Simulation summary

Ca2Ni6P5 in I4/mmm, uniaxial [001] strain of -3%
functional: r²SCAN
density of states within about 0.4 eV of the Fermi level: 0.501 states/eV per atom

N3Nb2Ta in P-6m2, at the lattice parameters of Nb2VN3
functional: revTPSS
density of states within about 0.4 eV of the Fermi level: 0.124 states/eV per atom